adsorbed Os monomer on the clean (0001) surface of beta-Si3N4
functional: r2SCAN+rVV10
remark: the surface is metastable, as it has a lower form
closest N separation at the energetically most favourable adsorption site: 2.03 Å
height above the topmost atom of the clean surface at the most stable adsorption site: 0.29 Å
QTAIM (Bader) charge at the minimum-energy site: 0.43 e
absolute value of the Hirshfeld-projected spin moment on the adatom, most stable site: 1.70 μ_B

a single Sb adatom on bare ZrN(100)
functional: r2SCAN+rVV10
remark: the program warned about an electronic state
closest N separation at the energetically most favourable adsorption site: 2.17 Å
height above the topmost atom of the clean surface at the most stable adsorption site: 2.00 Å
QTAIM (Bader) charge at the minimum-energy site: -0.49 e
absolute value of the Hirshfeld-projected spin moment on the adatom, most stable site: 0.00 μ_B